Q: What does r²SCAN give for orthorhombic MgCdCu$_2$O$_4$ (#65)?
A: The average volume per atom is 10.2 Å³/atom.